Zn–C2H5 bond cleavage in adsorbed Zn(C2H5) to give adsorbed fragments on Mo(110) was studied in rev-vdW-DF2, where its transition-state Zn–C bond length for the bond being broken equals 2.28 Å, its transition-state imaginary-mode wavenumber with immobile slab atoms, sign dropped equals 74 cm^-1, its net adsorbate charge at the transition state from Bader analysis equals -0.40 e and its ZPE correction to the forward barrier equals -0.07 eV.

Within rev-vdW-DF2, Zn(C2H5)F* → ZnF* + C2H5* on Ru(0001) (remark: the saddle is mainly another motion than the bond's breaking) is found to have a transition-state Zn–C bond length for the bond being broken of 2.06 Å, a transition-state imaginary-mode wavenumber with immobile slab atoms, sign dropped of 81 cm^-1, a net adsorbate charge at the transition state from Bader analysis of -0.29 e and a ZPE correction to the forward barrier of -0.03 eV.